Calculated properties

r2SCAN predicts that RuPt2 (Immm) has a lowest optical phonon at the zone centre (negative if imaginary) of 105.3 cm⁻¹.
PET-OMat-S (machine-learned potential) gives HfNiGe (P6_3mc, No. 186) a lowest optical phonon at the zone centre (negative if imaginary) of 106.9 cm⁻¹.
rVV10 gives 1T-TiS2 (shear strain of +1.12% between the [11-20] and [1-100] directions) a lowest optical phonon at the zone centre (negative if imaginary) of 104.8 cm⁻¹.
PBEsol predicts that rock-salt ScSe (Fm-3m, No. 225) (+0.75% equibiaxial strain in (110)) has a lowest optical phonon at the zone centre (negative if imaginary) of 234.0 cm⁻¹.
PBEsol gives defect chalcopyrite MnGa2S4 (+3% equibiaxial strain in (001)) a lowest optical phonon at the zone centre (negative if imaginary) of 101.0 cm⁻¹.
r2SCAN gives Sr2GeO4 (P21/m) a lowest optical phonon at the zone centre (negative if imaginary) of -33.21 cm⁻¹, a mean electronic relative permittivity of 3.076 and a long-wavelength refractive index (mean over directions) of 1.754.
PET-OMat-S (machine-learned potential) predicts that HfNbSi2As2 (P4mm, No. 99) has a lowest optical phonon at the zone centre (negative if imaginary) of 91.46 cm⁻¹.
PBEsol gives In4AlAsBi4 (R3m) a lowest optical phonon at the zone centre (negative if imaginary) of 18.71 cm⁻¹, a mean lattice thermal conductivity at 300 K of 2.502 W/(m K), a lattice thermal conductivity across the c axis at 300 K of 2.837 W/(m K) and a mean lattice thermal conductivity at 300 K with a single isotope of each element of 2.503 W/(m K).